ZnIn2Se4 [P-42m], neutral Zn vacancy, 28-atom cell by DFT-r2SCAN => mean radial shift ⟨Δr⟩ of the defect's first neighbours (negative if inward) -0.406 Å, maximum atomic displacement in the host lattice 0.566 Å
HgSn5Se6 [C2/m], neutral Sn monovacancy (site 1 of 3), 36 atoms/cell by DFT-r2SCAN => mean radial shift ⟨Δr⟩ of the defect's first neighbours (negative if inward) 0.151 Å, maximum atomic displacement in the host lattice 0.382 Å
PtNi3 [Cmmm], neutral Ni-on-Pt antisite, 32-atom cell by DFT-r2SCAN => mean radial shift ⟨Δr⟩ of the defect's first neighbours (negative if inward) -0.043 Å, maximum atomic displacement in the host lattice 0.080 Å
AuLa2Ge [P4/mmm], neutral La-on-Au antisite, 32 atoms/cell by DFT-PBEsol => mean radial shift ⟨Δr⟩ of the defect's first neighbours (negative if inward) 0.152 Å, maximum atomic displacement in the host lattice 0.264 Å
ordered Sn0.3Si0.7 [Imm2], neutral Si monovacancy (site 1 of 7), 30 atoms/cell by DFT-r2SCAN => mean radial shift ⟨Δr⟩ of the defect's first neighbours (negative if inward) -0.190 Å, maximum atomic displacement in the host lattice 0.366 Å
Ge7Si5 [Pm], neutral Ge monovacancy (site 6 of 7), 24 atoms/cell by DFT-r2SCAN => mean radial shift ⟨Δr⟩ of the defect's first neighbours (negative if inward) -0.053 Å, maximum atomic displacement in the host lattice 0.241 Å
Al3IrTi [Pm-3m], neutral Ti monovacancy, 30 atoms/cell by DFT-r2SCAN => mean radial shift ⟨Δr⟩ of the defect's first neighbours (negative if inward) -0.067 Å, maximum atomic displacement in the host lattice 0.178 Å
Zn5CdO6 [C222], neutral O monovacancy (next to 1 Cd and 3 Zn), 24 atoms/cell by DFT-r2SCAN => mean radial shift ⟨Δr⟩ of the defect's first neighbours (negative if inward) -0.142 Å, maximum atomic displacement in the host lattice 0.495 Å
Rh6NbZr [P6_3/mmc], neutral Zr monovacancy, 48 atoms/cell by DFT-r2SCAN => mean radial shift ⟨Δr⟩ of the defect's first neighbours (negative if inward) -0.065 Å, maximum atomic displacement in the host lattice 0.074 Å
Ga3CuPd4La2 [P-4m2], neutral Pd monovacancy (site 3 of 3), 30 atoms/cell by DFT-r2SCAN => mean radial shift ⟨Δr⟩ of the defect's first neighbours (negative if inward) -0.270 Å, maximum atomic displacement in the host lattice 0.490 Å
ZnPt9Sc2 [P4/mmm], neutral Pt monovacancy (site 1 of 4), 24 atoms/cell by DFT-r2SCAN => mean radial shift ⟨Δr⟩ of the defect's first neighbours (negative if inward) -0.035 Å, maximum atomic displacement in the host lattice 0.055 Å
La8IrPt5 [I-4], neutral Pt-on-La antisite (next to 3 Pt), 28-atom cell by DFT-r2SCAN => mean radial shift ⟨Δr⟩ of the defect's first neighbours (negative if inward) -0.729 Å, maximum atomic displacement in the host lattice 0.818 Å